Simulation summary

NiAs-type BiPt (space group P63/mmc) | WC | mean density of states in a window of roughly ±0.2 eV centred on EF 0.484 states/eV per atom | mean Fermi velocity ⟨vF⟩ 8.678 10⁵ m/s